Calculated properties

LiCoGa2 (space group Fm-3m, #225) by a learned potential, on a structure that the potential relaxed and DFT didn't → volume after relaxation with a machine-learning interatomic potential instead of DFT 12.49 Å^3/atom, MLFF formation energy E_form of the MLFF-optimised structure without DFT re-optimisation -0.311 eV/atom, MLIP energy above competing phases (MLIP-relaxed structure, no DFT relaxation) 26 meV atom⁻¹
K2MgSn (space group Cmcm) by a learned potential, on a structure that the potential relaxed and DFT didn't → volume after relaxation with a machine-learning interatomic potential instead of DFT 37.67 Å^3/atom, MLFF formation energy E_form of the MLFF-optimised structure without DFT re-optimisation -0.211 eV/atom, MLIP energy above competing phases (MLIP-relaxed structure, no DFT relaxation) -12 meV atom⁻¹
Li14N5 (space group R-3m, #166) by a learned potential, on a structure that the potential relaxed and DFT didn't → volume after relaxation with a machine-learning interatomic potential instead of DFT 10.64 Å^3/atom, MLFF formation energy E_form of the MLFF-optimised structure without DFT re-optimisation -0.375 eV/atom, MLIP energy above competing phases (MLIP-relaxed structure, no DFT relaxation) 65 meV atom⁻¹
Li13Sm4Cu4Cd3 (space group Cmmm, #65) by a learned potential, on a structure that the potential relaxed and DFT didn't → volume after relaxation with a machine-learning interatomic potential instead of DFT 20.04 Å^3/atom, MLFF formation energy E_form of the MLFF-optimised structure without DFT re-optimisation -0.071 eV/atom, MLIP energy above competing phases (MLIP-relaxed structure, no DFT relaxation) 65 meV atom⁻¹
Li3AuO (space group Pm-3m, #221) by a learned potential, on a structure that the potential relaxed and DFT didn't → volume after relaxation with a machine-learning interatomic potential instead of DFT 11.91 Å^3/atom, MLFF formation energy E_form of the MLFF-optimised structure without DFT re-optimisation -1.242 eV/atom, MLIP energy above competing phases (MLIP-relaxed structure, no DFT relaxation) 191 meV atom⁻¹
LuAuSe2 (space group R-3m, #166) by a learned potential, on a structure that the potential relaxed and DFT didn't → volume after relaxation with a machine-learning interatomic potential instead of DFT 28.10 Å^3/atom, MLFF formation energy E_form of the MLFF-optimised structure without DFT re-optimisation -1.210 eV/atom, MLIP energy above competing phases (MLIP-relaxed structure, no DFT relaxation) 127 meV atom⁻¹
Li4CoO5 (space group P3) by a learned potential, on a structure that the potential relaxed and DFT didn't → volume after relaxation with a machine-learning interatomic potential instead of DFT 8.49 Å^3/atom, MLFF formation energy E_form of the MLFF-optimised structure without DFT re-optimisation -1.628 eV/atom, MLIP energy above competing phases (MLIP-relaxed structure, no DFT relaxation) 76 meV atom⁻¹
TmRhBi (space group P-62m) by a learned potential, on a structure that the potential relaxed and DFT didn't → volume after relaxation with a machine-learning interatomic potential instead of DFT 21.25 Å^3/atom, MLFF formation energy E_form of the MLFF-optimised structure without DFT re-optimisation -0.793 eV/atom, MLIP energy above competing phases (MLIP-relaxed structure, no DFT relaxation) -73 meV atom⁻¹